First-principles data

r²SCAN molecular dynamics run on β-Si3N4(0001) with 6.0 NH2 and 6.0 NH per nm², then modified (added HF: 1.3 per nm²), recoil ejection of HF from the surface, kick along the outward normal to the group HF as a whole, which has no covalent bonds to the surface and whose F lies 0.94 Å below the highest atom, 1.50 nm² cell at 0 K, one trajectory after a recoil of 1.511 eV (remark: may be off, as the trajectory didn't conserve energy well) finished: greatest force pulling the HF back = 0.63 eV/Å, rise of the HF at the greatest force = 0.550 Å, angle of its flight from the normal (as the HF comes clear) = 33 degrees, kinetic energy of its lateral motion (as the HF comes clear) = 0.14 eV, kinetic energy of its rotation and vibration (as the HF comes clear) = 0.02 eV, kinetic energy of the slab (as the HF comes clear) = 0.20 eV